Computed values

HSE06 gives a neutral Cu-on-Pd antisite defect in V-Pd-Cu compound V3PdCu (space group I4mm) (25-atom cell) a D(E) averaged from about 0.4 eV below to about 0.4 eV above EF of 0.595 states/eV per atom.
PET-MAD-S 1.6 (machine-learned potential) gives Mg3Au2In (space group Pmc21) a min. optical phonon freq. at Γ (imag. as negative) of 37.78 cm⁻¹.